Calculated properties

Crystal & Space group & System & Theory & Remark & low-frequency dielectric constant \\
\hline
LiGaSeS & I2$_{1}$2$_{1}$2$_{1}$ & - & r2SCAN+D4 & - & 7.7 \\
BeZn$_{2}$S$_{3}$ & Imm2 & pressurized to 3 GPa & r²SCAN & - & 7.9 \\
In3GaS4Te2 & P1 & - & GGA-PBEsol & doubtful & 13.1 \\
Li$_{2}$InGaSe$_{4}$ & I$\bar{4}$ & - & r²SCAN & - & 8.2 \\
NaCd2AlS4 & I-42m & on the lattice of AgCd2AlS4 & GGA-PBEsol & - & 7.8 \\
MgHgZn$_{2}$Se$_{4}$ & P$\bar{4}$m2 & - & GGA-PBEsol & doubtful & 12.6 \\
RuAsP & Pmn2$_{1}$ & - & GGA-PBEsol & doubtful & 33.9 \\
SrAl2Te2Se2 & Pnc2 & - & GGA-PBEsol & - & 11.2 \\